Computed values

hafnium zirconium zinc phosphide Hf5ZrZn2P2 [Cm, monoclinic] / DFT-PBEsol / avg. distance from Zr to its 4 NNs: 2.662 Å / avg. distance from Hf to its 4 NNs: 2.627 Å
HfZrTaWSi2 [Pmn2_1, orthorhombic] / DFT-r2SCAN / avg. distance from Zr to its 4 NNs: 2.751 Å
hafnium zirconium titanium germanide Hf3Zr2TiGe3 [Amm2, orthorhombic] / DFT-r2SCAN / avg. distance from Zr to its 4 NNs: 2.735 Å
hafnium zirconium titanium nitride HfZrTiN2 [Cm, monoclinic] / DFT-r2SCAN / avg. distance from Zr to its 4 NNs: 2.282 Å / avg. distance from Hf to its 4 NNs: 2.264 Å